DFT results

crystal; case; theory; remark; result
the reaction CHCHO* → HCO* + CH* on Mo(111); -; harmonic transition-state theory on optB88-vdW//rev-vdW-DF2; the same calculation in rev-vdW-DF2 missed its lab check on barriers; "lg(k_fwd/s⁻¹) at 200 °C 4.5; lg(k_fwd/s⁻¹) at 300 °C 5.9; lg(k_fwd/s⁻¹) at 400 °C 6.9; log10 of the backward rate constant in site⁻¹ s⁻¹ at 300 °C and unit coverages 9.0"
ligand-dissociation step Ru(CH3C(CH)C(CH2)CH3)* ⟶ Ru* + CH3C(CH)C(CH2)CH3* at the Ru(10-15) surface; -; harmonic transition-state theory on optB88-vdW//rev-vdW-DF2; "the same calculation in rev-vdW-DF2 missed its lab check on barriers; no saddle was found on the path"; "lg(k_fwd/s⁻¹) at 200 °C 7.0; lg(k_fwd/s⁻¹) at 300 °C 8.2; lg(k_fwd/s⁻¹) at 400 °C 9.1; log10 of the backward rate constant in site⁻¹ s⁻¹ at 300 °C and unit coverages 9.4"
CH3CCH2* decomposition to CH2CCH2* + H* over Mo/N-terminated β-Mo2N(001); -; harmonic transition-state theory on RPBE//rev-vdW-DF2; -; "lg(k_fwd/s⁻¹) at 200 °C 11.1; lg(k_fwd/s⁻¹) at 300 °C 11.5; lg(k_fwd/s⁻¹) at 400 °C 11.7; log10 of the backward rate constant in site⁻¹ s⁻¹ at 300 °C and unit coverages 7.2"
elementary step N2H4* → NH2NH* + H* on NH-covered Rh(111) with 4.0 preadsorbed NH per nm²; slab cell with a surface area of 1.01 nm²; harmonic transition-state theory on r²SCAN+rVV10//rev-vdW-DF2; "the same calculation in rev-vdW-DF2 missed its lab check on clean surfaces' barriers; the slab's lower magnetic state isn't used"; "lg(k_fwd/s⁻¹) at 200 °C 5.5; lg(k_fwd/s⁻¹) at 300 °C 6.7; lg(k_fwd/s⁻¹) at 400 °C 7.5; log10 of the backward rate constant in site⁻¹ s⁻¹ at 300 °C and unit coverages 3.8"
reaction of adsorbed hfac with adsorbed NH3 to give adsorbed Hhfac and adsorbed NH2 on Ir(211); Hhfac: hexafluoroacetylacetone (enol), hfac: hexafluoroacetylacetonate; harmonic transition-state theory on rev-vdW-DF2; "this method missed its lab check on barriers; a lower minimum lies just before the saddle"; "log10 of the forward rate constant in s⁻¹ at 200 °C, per site at unit coverages 0.6; log10 of the forward rate constant in s⁻¹ at 300 °C, per site at unit coverages 2.7; log10 of the forward rate constant in s⁻¹ at 400 °C, per site at unit coverages 4.1"